When the gas-phase ligand exchange Mo((CH3)3CN)2(N(CH3)2)2 + AlH3 → MoH((CH3)3CN)2(N(CH3)2) + AlH2(N(CH3)2) is calculated with ωB97X-D3(BJ), the bond length r(Mo–N) (reactant 1, reacting bond) is 1.96 Å, the Mayer bond order (MBO) of the reactive Mo–N bond in the first reactant is 0.81, the Hirshfeld partial charge on the Mo atom of the first reactant is 0.76 e, the r(Al-H) for the reacting bond of reactant 2 is 1.59 Å, the Mayer bond index for the Al-H bond that reacts in the second reactant is 0.95 and the Hirshfeld (stockholder) charge of aluminum in the second reactant is 0.49 e.

We ran rev-vdW-DF2//r²SCAN+rVV10 on the reaction Cl(g) + H* → HCl(g) (abstraction by a radical) at a surface Si atom on 2×1 reconstructed (001) surface of 3C-SiC covered with H (lateral cell area of 1.52 nm²) (remark: r2SCAN+rVV10 missed its lab check on barriers; no saddle was found; the barrier from the intact adsorbed state is unknown; the path is probably at a poor site) and found that its overall activation energy, largest rise from any state to a later one, with desorption included is 0.26 eV.

When one impact of a neutral 50 eV Ar atom on bare α-quartz SiO2(0001), closed by siloxane bridges (incident along the normal, aimed at a point 0.1 Å from the highest Si atom, on a line that passes 1.57 Å from O at the top and 1.51 Å from O 0.1 Å below the top, slab at 0 K, depths below the host's highest atom, negative above it) is calculated with r²SCAN molecular dynamics (remark: one trajectory, not a mean), the kinetic energy of the substrate at t = 44.2 fs is 20.62 eV, the kinetic energy of the substrate at t = 63.8 fs is 17.57 eV, the kinetic energy of the substrate at t = 81.6 fs is 17.95 eV, the kinetic energy of the substrate at t = 123.7 fs is 17.64 eV and the kinetic energy of the substrate at t = 373.7 fs is 9.07 eV.

We ran r²SCAN ΔSCF on r²SCAN+rVV10 geometries on a C atom (in C2H5S; bonded to 3 H and C) of reacted EtSH (split into C2H5S (on Y) and H (on O)) on pristine bixbyite-type Y2O3(111) (0.52 nm⁻² coverage) (remark: not checked against measurements; other products may be lower) and found that its C 1s BE shift referenced to C with 3 H and one C as bonded neighbours in ethanethiol vapour is -1.13 eV, its initial-state part of the C 1s shift (relative to C bonded to 3 H and C in gaseous EtSH) is -0.05 eV and its final-state (screening) part of the C 1s shift (relative to C bonded to 3 H and C in gaseous EtSH) is -1.08 eV.

We ran DD-RSH-CAM + a hydrogenic model with r²SCAN's band mass on Cd on Bi's site in rhombohedral Bi2Te3 (R-3m) (remark: spin-orbit coupling matters here, and is left out; this method missed its lab check) and found that its acceptor ionization energy (0/-) is 0.00 eV and its trap depth Ec − Et (0/-) is 0.70 eV.

We ran r²SCAN+rVV10 on a 2-atom Pd cluster on the bare, p(2×2)-reconstructed Ge(100) surface with buckled dimers (lowest-energy structure found, surface reactions included) (remark: this method missed its lab check; an atom lies within the surface; the lowest form lies wholly beneath the top layer; it reacts with the surface, and a lower structure may well be missing; this method wrongly makes the bulk metal magnetic) and found that its energy per metal atom referenced to the bulk phase of the metal is 0.10 eV.

When an In atom (bonded to 5 O; to 6 O without the defect; 2.54 Å from the defect) at an O vacancy (charge +2; the missing O was bonded to 1 In and 3 Zn; nearest metals Zn at 1.9 Å, Zn at 2.1 Å, In at 2.5 Å, Zn at 2.6 Å and Zn at 3.1 Å) in a-In–Ga–Zn–O with cation ratio In:Ga:Zn = 2:1:3 is calculated with r²SCAN (remark: not checked against measurements; a learned potential made the glass; without the cell's charged background, about 0.2 eV higher per unit of positive charge; with the core hole its sign may differ), the initial-state indium 1s core-electron binding energy minus its mean value in the film without defects is -0.29 eV and the initial-state In 1s core-level binding energy shift relative to the same atom in the defect-free structure is 0.39 eV.

We ran RPBE ΔSCF on r²SCAN+rVV10 geometries on a C atom (in C7H9; bonded to H and 2 C; C-C 1.39 to 1.44 Å) of the adsorbed product of the step Ru(EtCp)2 → Ru(EtCp)* + EtCp* on Ir(111), with a quarter layer of O in fcc hollows (2×2) (coverage 0.98 per nm²) (remark: not checked against measurements; the product may have lower forms) and found that its core-level C 1s binding-energy shift (relative to C bonded to H, 2 C and Ru in gaseous Ru(EtCp)2, the lower in binding energy of 2 such, after adding the adsorbate-free surface's work function) is -0.86 eV.